Simulation summary

crystal  symmetry  theory  result
Ca2EuP2  P-3m1  r²SCAN+rVV10  volume 27 Å³/atom
NbWRhIr  I-4m2, #119  r2SCAN  bulk modulus K 295 GPa